{"compound": "CaIn2LaPt4", "space_group": "P-6m2, No. 187", "method": "r²SCAN", "mean Bader charge on calcium atoms [e]": 1.41, "mean Bader charge on lanthanum atoms [e]": 1.63, "mean Bader charge on platinum atoms [e]": -1.08, "mean Bader charge on indium atoms [e]": 0.65}
{"compound": "Ca3Pd2Zn9", "space_group": "Immm, No. 71", "method": "r²SCAN", "mean Bader charge on calcium atoms [e]": 1.37, "mean Bader charge on palladium atoms [e]": -0.84, "mean Bader charge on zinc atoms [e]": -0.27}
{"compound": "InY2Zn5", "space_group": "Cmcm, No. 63", "method": "r²SCAN", "mean Bader charge on yttrium atoms [e]": 1.64, "mean Bader charge on zinc atoms [e]": -0.44, "mean Bader charge on indium atoms [e]": -1.07}
{"compound": "Ce2Cl4S", "space_group": "C2/c, No. 15", "method": "r2SCAN+U", "mean Bader charge on cerium atoms [e]": 2.07, "mean Bader charge on sulfur atoms [e]": -1.20, "mean Bader charge on chlorine atoms [e]": -0.73}
{"compound": "C2TaY2", "space_group": "C2/c, No. 15", "method": "r²SCAN", "mean Bader charge on yttrium atoms [e]": 1.60, "mean Bader charge on tantalum atoms [e]": 1.04, "mean Bader charge on carbon atoms [e]": -2.12}
{"compound": "GePtSe4", "space_group": "C2/m, No. 12", "method": "r2SCAN+rVV10", "mean Bader charge on platinum atoms [e]": 0.19, "mean Bader charge on germanium atoms [e]": 1.02, "mean Bader charge on selenium atoms [e]": -0.30}
{"compound": "NbTa2Ti5", "space_group": "Fmm2, No. 42", "method": "r²SCAN", "mean Bader charge on titanium atoms [e]": 0.72, "mean Bader charge on tantalum atoms [e]": -1.38, "mean Bader charge on niobium atoms [e]": -0.85}
{"compound": "C7H17CoF3N5O6S", "space_group": "P2_1, No. 4", "method": "r2SCAN+rVV10", "mean Bader charge on cobalt atoms [e]": 1.32, "mean Bader charge on carbon atoms [e]": 0.90, "mean Bader charge on oxygen atoms [e]": -1.32, "mean Bader charge on nitrogen atoms [e]": -1.13, "mean Bader charge on hydrogen atoms [e]": 0.26, "mean Bader charge on sulfur atoms [e]": 3.51}
{"compound": "ordered Ba3Sb1.5As0.5", "space_group": "P2_1/c, No. 14", "method": "r2SCAN+rVV10", "mean Bader charge on barium atoms [e]": 1.27, "mean Bader charge on antimony atoms [e]": -1.91, "mean Bader charge on arsenic atoms [e]": -1.92}
{"compound": "IrNb2Ti3", "space_group": "Cmmm, No. 65", "method": "r²SCAN", "mean Bader charge on titanium atoms [e]": 1.09, "mean Bader charge on niobium atoms [e]": -0.53, "mean Bader charge on iridium atoms [e]": -2.20}
{"compound": "Ta2VPtN", "space_group": "P4/mmm", "method": "r²SCAN", "mean Bader charge on tantalum atoms [e]": 1.43, "mean Bader charge on vanadium atoms [e]": 1.09, "mean Bader charge on platinum atoms [e]": -2.00, "mean Bader charge on nitrogen atoms [e]": -1.95}
{"compound": "Ta2W", "space_group": "I4/mmm", "method": "r²SCAN", "mean Bader charge on tantalum atoms [e]": 0.39, "mean Bader charge on tungsten atoms [e]": -0.79}
{"compound": "C14H19NO3", "space_group": "P2_1, No. 4", "method": "r2SCAN+rVV10", "mean Bader charge on carbon atoms [e]": 0.22, "mean Bader charge on hydrogen atoms [e]": 0.10, "mean Bader charge on oxygen atoms [e]": -1.22, "mean Bader charge on nitrogen atoms [e]": -1.27}
{"compound": "LiCd4Ge5O14(OH)", "space_group": "P-1", "method": "r²SCAN", "mean Bader charge on lithium atoms [e]": 0.91, "mean Bader charge on cadmium atoms [e]": 1.38, "mean Bader charge on germanium atoms [e]": 2.47, "mean Bader charge on oxygen atoms [e]": -1.30, "mean Bader charge on hydrogen atoms [e]": 0.65}
{"compound": "paraelectric K2O4Se", "method": "r²SCAN", "mean Bader charge on potassium atoms [e]": 0.88, "mean Bader charge on selenium atoms [e]": 2.93, "mean Bader charge on oxygen atoms [e]": -1.17}
{"compound": "CdHNO4", "space_group": "P2_1/c, No. 14", "method": "r²SCAN", "mean Bader charge on cadmium atoms [e]": 1.40, "mean Bader charge on nitrogen atoms [e]": 0.89, "mean Bader charge on hydrogen atoms [e]": 0.61, "mean Bader charge on oxygen atoms [e]": -0.73}
{"compound": "GaGe5Mn6Y", "space_group": "P-6m2, No. 187", "method": "r²SCAN", "mean Bader charge on yttrium atoms [e]": 1.64, "mean Bader charge on manganese atoms [e]": 0.31, "mean Bader charge on gallium atoms [e]": -0.09, "mean Bader charge on germanium atoms [e]": -0.68}
{"compound": "Ag2CdPdF6", "space_group": "C2/m", "method": "r²SCAN", "mean Bader charge on silver atoms [e]": 0.78, "mean Bader charge on cadmium atoms [e]": 1.50, "mean Bader charge on palladium atoms [e]": 1.10, "mean Bader charge on fluorine atoms [e]": -0.69}
{"compound": "Al5BaInSr4", "space_group": "P-6m2, No. 187", "method": "r²SCAN", "mean Bader charge on barium atoms [e]": 0.96, "mean Bader charge on strontium atoms [e]": 1.23, "mean Bader charge on indium atoms [e]": -1.99, "mean Bader charge on aluminum atoms [e]": -0.78}
{"compound": "CsF6GaPd", "space_group": "P312, No. 149", "method": "r²SCAN", "mean Bader charge on cesium atoms [e]": 0.96, "mean Bader charge on palladium atoms [e]": 1.31, "mean Bader charge on gallium atoms [e]": 2.18, "mean Bader charge on fluorine atoms [e]": -0.74}
{"compound": "Ag4Mg3Sn2", "space_group": "C2/m, No. 12", "method": "r²SCAN", "mean Bader charge on magnesium atoms [e]": 1.52, "mean Bader charge on silver atoms [e]": -0.90, "mean Bader charge on tin atoms [e]": -0.48}
{"compound": "Sc4PdAg2Al", "space_group": "R-3m", "method": "r²SCAN", "mean Bader charge on scandium atoms [e]": 1.51, "mean Bader charge on palladium atoms [e]": -1.96, "mean Bader charge on silver atoms [e]": -1.51, "mean Bader charge on aluminum atoms [e]": -1.08}
{"compound": "Ba3O9PaPb2", "space_group": "P-3m1, No. 164", "method": "r²SCAN", "mean Bader charge on barium atoms [e]": 1.61, "mean Bader charge on lead atoms [e]": 1.91, "mean Bader charge on protactinium atoms [e]": 2.88, "mean Bader charge on oxygen atoms [e]": -1.28}
{"compound": "Hf3Ir5", "space_group": "Cmmm", "method": "r²SCAN", "mean Bader charge on hafnium atoms [e]": 1.83, "mean Bader charge on iridium atoms [e]": -1.10}
{"compound": "Cd2F8Rh", "space_group": "C2/m, No. 12", "method": "r²SCAN", "mean Bader charge on cadmium atoms [e]": 1.56, "mean Bader charge on rhodium atoms [e]": 2.05, "mean Bader charge on fluorine atoms [e]": -0.65}
{"compound": "AsMgZr", "space_group": "P4/nmm, No. 129", "method": "r²SCAN", "mean Bader charge on magnesium atoms [e]": 1.44, "mean Bader charge on zirconium atoms [e]": 0.62, "mean Bader charge on arsenic atoms [e]": -2.05}
{"compound": "C22H24Cl2Cu2F2N4O12", "space_group": "P-1, No. 2", "method": "r2SCAN+rVV10", "mean Bader charge on nitrogen atoms [e]": -1.27, "mean Bader charge on hydrogen atoms [e]": 0.14, "mean Bader charge on copper atoms [e]": 1.16, "mean Bader charge on carbon atoms [e]": 0.34, "mean Bader charge on oxygen atoms [e]": -1.10, "mean Bader charge on chlorine atoms [e]": 3.30}
{"compound": "ZnInGa6", "space_group": "P4/mmm", "method": "r²SCAN", "mean Bader charge on zinc atoms [e]": 0.08, "mean Bader charge on indium atoms [e]": 0.21, "mean Bader charge on gallium atoms [e]": -0.05}
{"compound": "Au4CaCuZn2", "space_group": "R-3m, No. 166", "method": "r²SCAN", "mean Bader charge on calcium atoms [e]": 1.46, "mean Bader charge on copper atoms [e]": 0.34, "mean Bader charge on gold atoms [e]": -0.72, "mean Bader charge on zinc atoms [e]": 0.54}
{"compound": "tetragonal AgInS2", "method": "r²SCAN", "mean Bader charge on silver atoms [e]": 0.43, "mean Bader charge on indium atoms [e]": 1.35, "mean Bader charge on sulfur atoms [e]": -0.89}
{"compound": "NiSr4Zn3", "space_group": "Pmm2, No. 25", "method": "r²SCAN", "mean Bader charge on strontium atoms [e]": 1.21, "mean Bader charge on nickel atoms [e]": -1.38, "mean Bader charge on zinc atoms [e]": -1.15}
{"compound": "Ca6H2IN3", "space_group": "P-3m1, No. 164", "method": "r²SCAN", "mean Bader charge on calcium atoms [e]": 1.42, "mean Bader charge on nitrogen atoms [e]": -2.03, "mean Bader charge on hydrogen atoms [e]": -0.82, "mean Bader charge on iodine atoms [e]": -0.81}